Crystal	Symmetry	Case	Theory	Surface energy [J/m²]
LiMgZn12AlGeF32	P1	(110) surface	r2SCAN+rVV10	0.74
VPbO₃Cl	Pnma, #62	(001) face	r2SCAN+rVV10	0.40
CaTe	P63/mmc	(11-28) surface	r2SCAN+rVV10	0.66
Sc₄Au₃AgO₈	P6₃/mmc, #194	(21-30) face	r2SCAN meta-GGA	1.48
ordered CdSnSb₁.₅As₀.₅	C2, #5	(31-1) face	r2SCAN+rVV10	0.54
double perovskite WZnBa₂O₆	-	(111) face	r2SCAN meta-GGA	0.97
Sn₁₀In₁₂Mg₂PTe₂₃	Imm2, #44	(011) face	r2SCAN+rVV10	0.42
Sc₅AsS₄	Immm, #71	(105) face	r2SCAN+rVV10	0.82